NiAl [Pm-3m, cubic], vacancy-mediated migration of Ge, Ni-site species + V_Ni pair, chemical-potential range cut off by elemental precipitation or spontaneous vacancies, stability against other compounds not imposed by optB86b-vdW on r2SCAN geometries (remark: the same calculation in r2SCAN missed its lab check; an upper bound; diffusion in real samples may be far faster) -> Ea for diffusion, equilibrium cv, Ni-rich 3.47 eV, Ea for diffusion, equilibrium cv, Al-rich 2.41 eV